Crystal	Space group	System	Theory	Total spin magnetic moment of the cell [Bohr magnetons]	Highest spin magnetic moment among all atomic sites [Bohr magnetons]
Cs4In2SeCl9	Cm	far pair	r2SCAN meta-GGA	2	0.636
Cl$_{3}$MoS	P-1, #2	arsenic incorporated on the sulfur sublattice, site fraction 1/8	rVV10	7	0.739